Simulation summary

At the transition-state theory on PBEsol with r2SCAN+rVV10's prefactor level, a single Co adatom at a close-packed step of Ir(100) (remark: the same calculation in r2SCAN+rVV10 missed its lab check on barriers) shows a rate per path of hopping along the step's foot (25 °C) of 0.0023 s⁻¹, a rate per path of hopping along the step's foot (100 °C) of 3.0 s⁻¹, a rate per path of hopping along the step's foot (250 °C) of 11000 s⁻¹ and a rate per path of hopping along the step's foot (400 °C) of 980000 s⁻¹.